First-principles data

Calculations on V₄AuC₂P (space group P6̄m2) with DFT-HSE06 yield a volume of 12 Å³ per atom.
Calculations on SiGe (space group Imm2) with DFT-r2SCAN yield a volume of 23 Å³ per atom.
With PET-MAD-S 1.6 (machine-learned potential), we obtain for HfPt2Au (space group I4/mmm) (-1% biaxial strain in the (001) plane) a volume of 17 Å³ per atom.
Calculations on Sr₂Y₂AgAuSe₆ (space group Amm2) with PET-OMAD-S (machine-learned potential) yield a volume of 25 Å³ per atom.